With PBEsol, we obtain for Bi substituting for Sn (site 2 of 2) in TiSn2S3Se3 (P3m1) (1 in 8) (remark: doubtful) a total spin magnetic moment of the cell of 0.023 μ_B and a maximum atom-resolved spin moment of 0.002 μ_B.